CsLaCd2Te4 in P3m1 by DFT-r2SCAN -> calculated density 5.29 g/cc, formation energy with respect to competing phases 40 meV/atom, atomization energy per atom 3.13 eV per atom
ScNi3Zn2 in P6/mmm by DFT-PBE -> calculated density 6.88 g/cc, formation energy with respect to competing phases 39 meV/atom, atomization energy per atom 3.78 eV per atom, DOS at EF 0.55 per eV per atom
NaLuO2 in R-3m by r2SCAN+rVV10 -> calculated density 7.41 g/cc, formation energy with respect to competing phases -144 meV/atom, atomization energy per atom 5.97 eV per atom
Ca7Au3 in P63mc by DFT-r2SCAN -> calculated density 4.64 g/cc, formation energy with respect to competing phases 2 meV/atom, atomization energy per atom 3.08 eV per atom, DOS at EF 0.64 per eV per atom
KCl3 (potassium trichloride) in Pnma by r2SCAN+rVV10 -> calculated density 2.29 g/cc, formation energy with respect to competing phases -34 meV/atom, atomization energy per atom 2.50 eV per atom
Cs4SnCl6 in R-3c by r2SCAN+rVV10 -> calculated density 3.56 g/cc, formation energy with respect to competing phases 10 meV/atom, atomization energy per atom 3.36 eV per atom
(SOCl2)2(Cl2) in P-1 by r2SCAN+D4 -> calculated density 2.04 g/cc, formation energy with respect to competing phases 10 meV/atom
LuMn2Ge2 in I4/mmm by DFT-r2SCAN -> calculated density 8.28 g/cc, formation energy with respect to competing phases -20 meV/atom, atomization energy per atom 4.21 eV per atom, DOS at EF 0.62 per eV per atom
Sr8Fe2As2O7 in R-3m by DFT-r2SCAN -> calculated density 5.21 g/cc, formation energy with respect to competing phases 63 meV/atom, atomization energy per atom 4.89 eV per atom, DOS at EF 0.12 per eV per atom
Rh3Zn in Pm-3n by DFT-r2SCAN -> calculated density 10.96 g/cc, formation energy with respect to competing phases 277 meV/atom, atomization energy per atom 4.39 eV per atom, DOS at EF 0.93 per eV per atom
Cs2BiInI6 in C2/m by DFT-r2SCAN -> calculated density 4.54 g/cc, formation energy with respect to competing phases 26 meV/atom, atomization energy per atom 2.42 eV per atom
LiSbSi2O6 in Cc by DFT-r2SCAN -> calculated density 3.09 g/cc, formation energy with respect to competing phases 66 meV/atom, atomization energy per atom 5.52 eV per atom
Cs2Bi4S7 in C2/m by DFT-r2SCAN -> calculated density 5.57 g/cc, formation energy with respect to competing phases 49 meV/atom, atomization energy per atom 3.10 eV per atom
PdAl2S4 in P4_2/mnm by r2SCAN+rVV10 -> calculated density 3.19 g/cc, formation energy with respect to competing phases 55 meV/atom, atomization energy per atom 4.44 eV per atom
KLaMn4P4 in P4/mmm by DFT-r2SCAN -> calculated density 4.32 g/cc, formation energy with respect to competing phases -18 meV/atom, atomization energy per atom 4.01 eV per atom, DOS at EF 0.13 per eV per atom
AlB3O6 (aluminum metaborate) in P2_1/c by r2SCAN+rVV10 -> calculated density 2.84 g/cc, formation energy with respect to competing phases 55 meV/atom, atomization energy per atom 6.72 eV per atom
Li2MnVF6 in R3 by r2SCAN+U -> calculated density 3.53 g/cc, formation energy with respect to competing phases 23 meV/atom
PbAl2O4 (lead aluminate) in Ama2 by r2SCAN+rVV10 -> calculated density 5.54 g/cc, formation energy with respect to competing phases 40 meV/atom, atomization energy per atom 5.87 eV per atom [lab value: PbAl2O4 (P21): density 5640 kg/m³]
tetragonal rubidium hexaiodotellurate in P4/mnc by r2SCAN+rVV10 -> calculated density 4.59 g/cc, formation energy with respect to competing phases -54 meV/atom, atomization energy per atom 2.32 eV per atom
K2Si5S11 in P1 by r2SCAN+rVV10 -> calculated density 2.14 g/cc, formation energy with respect to competing phases 64 meV/atom, atomization energy per atom 4.22 eV per atom
CaCu5-type EuCu5 by DFT-r2SCAN -> calculated density 8.58 g/cc, formation energy with respect to competing phases -40 meV/atom, atomization energy per atom 3.72 eV per atom, DOS at EF 0.55 per eV per atom
Ti2Al5Si in P4/mmm by DFT-r2SCAN -> calculated density 3.53 g/cc, formation energy with respect to competing phases 17 meV/atom, atomization energy per atom 4.42 eV per atom, DOS at EF 0.28 per eV per atom
PbBiO2F in Cm by DFT-r2SCAN -> calculated density 8.81 g/cc, atomization energy per atom 3.99 eV per atom
KMgFeTe3 in Cmcm by DFT-r2SCAN -> calculated density 4.38 g/cc, formation energy with respect to competing phases 49 meV/atom, atomization energy per atom 3.06 eV per atom
CaEuTe2 in Pnma by DFT-PBE -> calculated density 5.42 g/cc, formation energy with respect to competing phases 34 meV/atom, atomization energy per atom 3.81 eV per atom, DOS at EF 0.16 per eV per atom
MnPdAs in P4/nmm by DFT-PBE -> calculated density 8.03 g/cc, formation energy with respect to competing phases 95 meV/atom, atomization energy per atom 3.73 eV per atom, DOS at EF 0.34 per eV per atom
LiFeF4 in P2_1/c by DFT-r2SCAN -> calculated density 3.54 g/cc, formation energy with respect to competing phases 5 meV/atom, atomization energy per atom 4.43 eV per atom
CrVO3 in R-3 by DFT-PBE -> calculated density 5.08 g/cc, atomization energy per atom 5.89 eV per atom, DOS at EF 0.39 per eV per atom
MnI2·2H2O in Pmmm by r2SCAN+rVV10 -> calculated density 2.85 g/cc, formation energy with respect to competing phases 152 meV/atom, atomization energy per atom 3.22 eV per atom
La4ThP3S2 in I4/mmm by DFT-PBEsol -> calculated density 6.20 g/cc, DOS at EF 0.40 per eV per atom
MnPdF6 in R-3 by DFT-PBE -> calculated density 4.26 g/cc, formation energy with respect to competing phases -35 meV/atom, atomization energy per atom 3.71 eV per atom
MnWI5 in Ama2 by r2SCAN+U -> calculated density 4.44 g/cc